First-principles data

PBEsol run on ordered Hf0.2Zr0.8N (space group I4/m) (remark: without LO-TO splitting) finished: highest optical phonon frequency at Γ = 514 1/cm
PBEsol run on ordered Ge0.875Si0.125 (space group R3), Sb dopant on a Ge site (SbGe) (site 2 of 3), 3.57% Sb finished: N(E) within ~0.4 eV of EF = 0.246 states/eV per atom
PBE run on ZnBeO2 (11-20) (space group P3m1), 7.4 Å film finished: theoretical lowest direct bandgap = 2.469 eV
HSE06@PBE run on Zn2PI (11-20) (space group R3m), 8.1 Å film finished: theoretical lowest direct bandgap = 2.856 eV
PBE+D4 run on rock-salt KF (001), 10.8 Å film finished: ionization potential (IP) = 5.92 eV [experiment: KF (Fm-3m): ionisation energy = 10.44 eV (photoelectric threshold)]
optB88-vdW run on rock-salt NbC (001), 6.7 Å film (remark: doubtful: it includes the strain energy of another functional's geometry) finished: surface formation energy = 1.73 J/m² [experiment: NbC (Fm-3m): mean surface energy = 2.35 J/m²]
PBEsol run on cubic BN finished: unit-cell edge length a = 3.608 angstrom [experiment: a = 3.615 Å (zinc blende, high-pressure form)]
MACE-MPA-0 (machine-learned potential) run on Al2GaLi3O6 (space group C2/m) finished: enthalpy of formation = -2.60 eV atom⁻¹